compound, symmetry, functional, result
Hf3TiAs2P2, P3m1, r2SCAN meta-GGA, Ti-site Vzz -1.75 ×10²¹ V/m²; asymmetry parameter η of the Ti EFG tensor 0.00; absolute value of eQV_zz/h at the titanium nucleus 10.4 MHz; highest ν_NQR(Ti) 2.24 MHz
Ag3Mg2S6Sn, "C2/m, No. 12", r2SCAN meta-GGA, density of states at the Fermi level with spin-orbit coupling 0.49 per eV per atom
ordered Mn3Ge0.5Si0.5, "P4/mmm, No. 123", r2SCAN meta-GGA, mean Bader effective charge QB of Mn 0.22 e; mean Bader effective charge QB of Ge -0.70 e; mean Bader effective charge QB of Si -0.62 e
B8O, "Cm, No. 8", r2SCAN meta-GGA, "m* of holes at 9° from the normal to (100) 0.38 m₀; m*h,b 0.65 m₀; hole effective mass at 9° from the c axis 0.87 m₀"
B6CrMn2, "Immm, No. 71", r2SCAN meta-GGA, elastic constant C44 254 GPa; elastic constant C55 190 GPa; elastic constant C66 316 GPa
Ni2PtZn, I4/mmm, r2SCAN meta-GGA, imaginary part of the dielectric constant due to interband transitions at 3 eV 10; imaginary part of the dielectric constant due to interband transitions at 5 eV 5.6
ScAl3Ge3, R-3, r2SCAN meta-GGA, elastic constant C11 144 GPa; elastic constant C12 55.5 GPa; elastic constant C13 30.3 GPa; elastic constant C33 112 GPa; elastic constant C44 42.1 GPa; elastic constant C14 1.2 GPa
CuEuS2SeY, "Cmcm, No. 63", r2SCAN meta-GGA, hole effective mass along the a axis 29 m₀